Computed values

[r2SCAN] YNi2RuB (space group P4/mmm, No. 123): nearest neighbours (Ni–B) = 2.00 Å, nearest neighbours (Ru–B) = 2.07 Å, nearest neighbours (Y–Ru) = 2.82 Å
[r2SCAN] Pd3Au (space group Imm2, No. 44): energy of formation = 0.0 eV/atom
[r2SCAN] ordered Hf0.5Ti0.5P (space group P-3m1, No. 164): field gradient Vzz (Hf) = -7.61 ×10²¹ V/m², field gradient's asymmetry (Hf) = 0.00, quadrupole coupling size (Hf) = 620 MHz, highest NQR line (Hf) = 133 MHz, field gradient Vzz (Ti) = -1.81 ×10²¹ V/m², field gradient's asymmetry (Ti) = 0.00
[r2SCAN] Mo3AlB4 (space group Pmmm, No. 47): mean interband ε2 from 800 to 2500 nm = 22
[r2SCAN] La2Ni5Ga4 (space group Fmmm, No. 69): theoretical band gap = 0.0 eV
[r2SCAN] La2YZrP4 (space group P2/m): reflectance (450 nm) = 37 %, reflectance (550 nm) = 38 %, reflectance (633 nm) = 36 %, reflectance (650 nm) = 36 %
[r²SCAN+rVV10 shifted to the HSE06 gap] RbPCl6 (space group C2/c): refractive index at long wavelengths = 1.83, electronic permittivity = 3.36, refractive index at 589 nm = 1.88, birefringence at long wavelengths = 0.015, birefringence at 589 nm = 0.020, Abbe number = 26
[r2SCAN] KPaOS2 (space group P4/mmm, No. 123): distance to the next valence band = 0.90 eV